Computed values

According to DFT (r2SCAN), a Zn atom (bonded to 4 O; 3.53 Å from the defect) at an O vacancy holding one H (charge -1; as H on metal; the missing O was bonded to 2 Ga and 1 Zn; nearest metals Ga at 1.7 Å, Ga at 1.9 Å, Zn at 2.4 Å, Ga at 2.6 Å and Ga at 3.7 Å) in amorphous mixed oxide of indium, gallium and zinc in the atomic proportions 2:1:1 (remark: not checked against measurements; a learned potential made the glass; the structure isn't a minimum in HSE06; metals trap two of the electrons, and in HSE06 such forms are almost never as stable as charge +1; without the cell's charged background, about 0.2 eV higher per unit of positive charge; with the core hole its sign may differ) has an initial-state Zn 1s core-level binding energy shift relative to the Zn average in the defect-free film of -0.18 eV and an initial-state Zn 1s core-level shift (CLS) from the same atom's binding energy in the pristine structure of 0.05 eV.
At the DD-PBE0 on HSE06 geometries level, the V_{O}–N_{O} center in monoclinic HfO2 (charge 0, spin 1/2, on the O site with 4 Hf at a mean 2.20 Å and the O site with 3 Hf at a mean 2.08 Å, about C1 symmetry, nucleus: Hf with 5 O at 2.05 to 2.25 Å and 1 N at 2.08 Å, 3.44 Å from the atom with the most spin) shows a Voronoi spin population of the atom of 0.171 electrons.
According to r²SCAN+rVV10, SiI4 precursor or gas species adsorbed on hydroxylated anatase TiO2(001), terminal OH site density 4.7/nm² (intact molecule, surface coverage 0.78 nm^-2) (remark: the real surface's reconstruction is left out) has an E_def(surface) of 0.02 eV, a deformation energy of the adsorbate of 0.01 eV, an interaction energy of the deformed adsorbate and surface of -0.71 eV, a nonlocal vdW term of the adsorption energy of -0.44 eV, an adsorption-induced change in zero-point energy of 0.01 eV and an ω_max of the adsorbate (harmonic) of 410 1/cm.
At the ωB97M-V without VV10//ωB97X-D3(BJ) level, gaseous AlMe2F (name: fluorodimethylaluminium) shows a dipole moment μ of 1.91 D.
At the DFT (r2SCAN) level, an O atom (bonded to 1 In and 3 Zn; 3.41 Å from the defect) at interstitial H (charge -1; as H on metal; nearest metals In at 1.8 Å, Zn at 2.2 Å, Zn at 2.5 Å, Zn at 3.2 Å and In at 3.3 Å) in amorphous mixed oxide of indium, gallium and zinc in the atomic proportions 5:1:6 (remark: such values missed their lab check; a learned potential made the glass; usually not the lowest form at this charge) shows a NQCC C_Q for ¹⁷O of 2.12 MHz and a η_Q of 0.53.
According to DFT (r2SCAN), the B_{i} defect in Al (Fm-3m) (most favorable position, B 6-fold coordinated by Al) has a QTAIM atomic charge q(B) of -3.57 e and a volume of the B atom's Bader basin of 22.1 Å^3.
At the rev-vdW-DF2 level, the loss of one O atom from adsorbed CF3C(O)O to the Ir(211) surface, leaving CF3CO* and O* (remark: this method missed its lab check) shows an E_a from the adsorbed reactant of 1.19 eV.
At the PW6B95-D3(BJ)//ωB97X-D3(BJ) level, the product complex (PC) for the ligand exchange GaF3(g) + BH3(g) → GaHF2(g) + BH2F(g) (spin-zero state) (remark: not checked against measurements) shows an enthalpy change from the free reactants at 298 K of -185.3 kJ mol⁻¹.
According to r²SCAN-D4//ωB97X-D3(BJ), the EI fragmentation BiBr + e⁻ → Br⁺ + Bi + 2e⁻ in the gas phase (remark: not checked against measurements) has a thermodynamic threshold energy at 0 K of 14.56 eV.
At the transition-state theory on r²SCAN-D4//PBE0-D3(BJ) level, the gas-phase reaction BH2Ph → BH + C6H6 (remark: not checked against measurements; the saddle lies below the separated products; the program warned about an electronic state) shows a log10[k∞(200 °C)/s⁻¹] of -29.6, a log10[k∞(300 °C)/s⁻¹] of -21.9 and a log10[k∞(400 °C)/s⁻¹] of -16.5.
According to hybrid DFT (HSE06), a missing germanium atom near the interface of pseudomorphic Si0.5Ge0.5 on Si(001) (distance into Si0.5Ge0.5 from interface 1: 4.9 Å, first coordination shell of 2 Ge and 2 Si) (remark: one site in one model; this method missed its lab check) has a Franck–Condon (vertical) charge transition level, 0 → -1, above the Si0.5Ge0.5 valence band edge of 0.53 eV, an ionic relaxation energy in charge state -1 after a vertical transition from charge state 0 of 0.15 eV, a Franck–Condon (vertical) charge transition level, -1 → 0, above the Si0.5Ge0.5 valence band edge of 0.24 eV, an ionic relaxation energy in charge state 0 after a vertical transition from charge state -1 of 0.14 eV and a ΔQ between the relaxed geometries of charge states 0 and -1 of 2.8 amu^½ Å.
At the harmonic transition-state theory on optB88-vdW//rev-vdW-DF2 level, the elementary step *SiH2N(C(CH3)(NCH(CH3)2))(CH(CH3)2) → *iPr-amd + *SiH2 on CoSi2(110) (Co/Si-terminated) (iPr-amd: N,N'-diisopropylacetamidinate) (remark: the same calculation in rev-vdW-DF2 missed its lab check on barriers; the barrier may be too low, as DFT didn't follow the whole path) shows a lg(k_fwd/s⁻¹) at 200 °C of 7.9, a lg(k_fwd/s⁻¹) at 300 °C of 8.9, a lg(k_fwd/s⁻¹) at 400 °C of 9.5 and a log10(k_rev/s⁻¹) at 300 °C, per site at unit coverages of 6.5.
At the scalar-relativistic ωB97M-V level, an isolated neutral He–Sr atom pair (head-on impact, CM-frame energies, lowest electronic state obtained) (remark: not checked against measurements) shows a minimum approach distance at an energy of 1000 eV of 0.2491 Å and a minimum approach distance at an energy of 3000 eV of 0.1414 Å.
At the r²SCAN on HSE06 geometries level, the Zn_{Si}–C_{Si} center in diamond cubic Si (charge -1, spin 1/2, about Cs symmetry, nucleus: Si with 4 Si at 2.36 to 2.37 Å, 3.88 Å from the atom with the most spin, mean of 2 alike) shows a Voronoi spin population of the atom of 0.016 electrons.
According to hybrid DFT (HSE06), arsenic-vacancy-assisted migration of arsenic-site phosphorus in CuAu-type GaInAs2 (an ordered alloy, path: the lowest for long-range travel within one plane, charge +1) (remark: not checked against measurements) has a diffusion energy barrier of 2.55 eV.
According to CCSD(T)//ωB97X-D3(BJ), dissociative electron attachment to gas-phase CrO2Br2 yielding CrO2Br⁻ + Br (remark: not checked against measurements; some of this molecule's thresholds have a large triples correction) has a thermodynamic threshold energy at 0 K of -0.65 eV.
According to transition-state theory with Eckart tunneling on ωB97M-V//ωB97X-D3(BJ), the gas-phase abstraction CuI + H → Cu + HI (remark: not checked against measurements; in ωB97M-V at 300 °C it's limited by collisions, so only an upper bound; overstated, as the saddle lies below the reactants; the pair may be trapped as a complex) has a log10 k at 100 °C (high-pressure limit, k in cm³ molecule⁻¹ s⁻¹) of -8.7, a log10 k at 200 °C (high-pressure limit, k in cm³ molecule⁻¹ s⁻¹) of -8.6, a log10 k at 300 °C (high-pressure limit, k in cm³ molecule⁻¹ s⁻¹) of -8.6 and a log10 k at 400 °C (high-pressure limit, k in cm³ molecule⁻¹ s⁻¹) of -8.7.
According to PBE0-D3(BJ) on r²SCAN+rVV10 geometries, the reaction Si-N + H2O → Si-OH + H-N of one molecule with one Si-N bond in hydrogenated amorphous silicon carbonitride (SiCN:H) with 39% H (modelled as Si36N22C28H54) (at one 1.75 Å bond picked for a low transition state, with the attacked Si bonded to 1 H and 3 N, and the leaving N to 3 Si at angles of 113° and 122° to the bond) (remark: not checked against measurements; the glass is a bond-switching model) has an insertion energy of the intact molecule from the gas phase to a site beside the bond in the empty glass of -0.34 eV.
According to r²SCAN+rVV10, an isolated Mo adatom on Mo(110) with in-surface Zr at a concentration of 1/4 ML (remark: this method missed its lab check on metal adatoms; the added element's arrangement is assumed) has an energy change on adsorbing an isolated atom on the surface (negative if bound) of -4.926 eV.
According to rev-vdW-DF2, an adlayer of atomic O on Ni-terminated δ-Ni2Si(100) (axes b < a < c) (1.05 nm² cell) (remark: not checked against measurements; the surface itself rearranges; at best metastable in rev-vdW-DF2; may be far too high, as forms that rebuild the surface were set aside) has an average formation energy per adsorbate with respect to O2 gas, 11.5 adsorbates/nm² of -2.45 eV and an average formation energy per adsorbate with respect to O2 gas, 15.3 adsorbates/nm² of -2.29 eV.
According to r²SCAN+rVV10, anatase TiO2 co-doped with 1 Al and 1 Ta on Ti sites per 16 formula units (lowest-energy configuration found, zero stress, space group Pmm2) (remark: not checked against measurements) has a shortest unit-cell edge of 3.773 Å, an intermediate lattice parameter of 3.775 Å, a longest lattice parameter of 9.537 Å, a volume per f.u. of 33.97 Å^3 and a maximum atomic displacement from ideal positions of 0.09 Å.
According to PBEsol ΔSCF on r²SCAN+rVV10 geometries, a surface Ru atom (bonded to 9 Ru, and to Cl of the adsorbate; level with the adsorbate-free surface's top heavy atom) beside intact adsorbed HCl on bare Ru(0001) (coverage 0.99 per nm²) (remark: at best metastable, as a reacted form is lower) has a binding energy of the Ru 3d5/2 photoemission line (zero at the Fermi level, calibrated using one measured line) of 279.76 eV and a Ru 3d5/2 relative binding energy (substrate line set to zero) of -0.24 eV.
At the hybrid DFT (HSE06) level, Mg migration by the interstitial mechanism in alpha-Al2O3 (R-3c) (path: the lowest for long-range travel, charge +2) (remark: not checked against measurements) shows a diffusion energy barrier of 2.69 eV, a migration volume ΔV_m = ∂E_m/∂P of 10.3 Å^3, a strain derivative of the migration barrier for biaxial strain in the (001) plane (tensile positive) of -28 meV/%, a minimum strain derivative of the migration barrier over orientations, uniaxial stress along [100] (tensile strain positive) of -34 meV/% and a maximum strain derivative of the migration barrier over orientations, uniaxial stress along [100] (tensile strain positive) of 11 meV/%.
At the r²SCAN+rVV10 level, polar orthorhombic (Pca21) Hf0.5Zr0.5O2 with Fe on 6.25% of the cation sites and compensating vacancies on 1.56% of the O sites (stress-free, one quasi-random Hf15Zr15Fe2O63 cell, single domain, axis 1 the long one and 3 along the polarization as counted from fluorite) (remark: not checked against measurements) shows a piezoelectric tensor component e33 of -1.75 C/m2, a piezoelectric tensor component e31 of -2.20 C/m2, a piezoelectric tensor component e32 of -1.96 C/m2, a piezoelectric tensor component e15 of -0.32 C/m2 and a piezoelectric tensor component e24 of 0.63 C/m2.
At the CCSD(T)//PBE0-D3(BJ) level, the gas-phase reaction SiMeCl3 + H2O → SiCl3(OH) + CH4 (remark: not checked against measurements; the barrier from the reactants' complex may be much higher) shows a ΔH‡ (298 K), one step, relative to separated reactants of 195.1 kJ mol⁻¹.
At the B2GP-PLYP-D3(BJ)//ωB97X-D3(BJ) level, ion-pair production in the gas phase (e + C2F5I → C2F5⁺ + I⁻ + e) (parent molecule: pentafluoroiodoethane) (remark: not checked against measurements) shows a thermodynamic threshold energy at 0 K of 8.51 eV.
According to r²SCAN with semicore states, a Zn atom (bonded to 4 O at 1.92 to 2.04 Å) in InGaZnO4 (amorphous, low density, 4.75 g/cm³) (melt-quench model no. 4, without defects) (remark: such values missed their lab check; a learned potential made the glass) has a ⁶⁷Zn C_Q of 28.9 MHz.
At the DFT (r2SCAN) level, interstitial H in a non-crystalline In-Ga-Zn mixed oxide (In:Ga:Zn = 3:2:1 by moles of metal) (In–H–In bridge in charge state -1, bonds of 1.79 and 1.88 Å, min. H···O separation 2.60 Å) (remark: a learned potential made the glass; this method's wavenumbers just missed their lab check) shows a largest harmonic wavenumber of the hydrogen vibrations of 1825 1/cm and a net charge on H by Bader partitioning of -0.42 e.
According to harmonic transition-state theory on RPBE//rev-vdW-DF2, the reaction Ru(chd)(CO)2* → Ru(CO)2* + chd* on Al-terminated RuAl(100) (chd: 1,3-cyclohexadiene) (remark: no saddle was found on the path) has a lg(k_fwd/s⁻¹) at 200 °C of 8.0, a lg(k_fwd/s⁻¹) at 300 °C of 9.1, a lg(k_fwd/s⁻¹) at 400 °C of 9.8 and a log10(k_rev/s⁻¹) at 300 °C, per site at unit coverages of 3.8.
According to DD-RSH-CAM, the Cu_{Ba} defect in rhombohedral TiBaO3 has a Cu–O nearest-neighbour bond length for charge +1 of 1.86 Å, a magnitude of the Cu displacement from its lattice site for defect charge +1 of 1.48 Å, a Cu–O nearest-neighbour bond length for charge 0 of 1.96 Å, a magnitude of the Cu displacement from its lattice site for defect charge 0 of 1.37 Å, a Cu–O nearest-neighbour bond length for charge -1 of 2.18 Å and a magnitude of the Cu displacement from its lattice site for defect charge -1 of 0.76 Å.
According to DFT (r2SCAN), a zb-Al0.75Sc0.25N supercell whose cation sublattice is 2.08% zinc and whose anion sublattice is 2.08% oxygen (cell and ions relaxed to zero stress, single Al35Sc12ZnN47O SQS cell) (remark: not checked against measurements) has a total energy difference with respect to the wurtzite phase of 98.4 meV per formula unit.
According to optB88-vdW//r²SCAN+rVV10, the reaction WCl5 → WCl4* + Cl* (with one of the surface's O pulled off it and onto the W, so that the unit has no bond to the surface) on Cu2O(100) with 5.6 bridging OH/nm² (model of native copper oxide) (1.43 nm² of surface per supercell) (remark: r2SCAN+rVV10 missed its lab check on barriers; a lower path may exist) has an energy of the transition state with respect to the separated reactants of -1.52 eV.